Simulation summary

Calculations on HfZrZnIn (#139) with rVV10 yield a mean density of states in a window of roughly ±0.2 eV centred on E$_F$ of 0.854 states/eV per atom.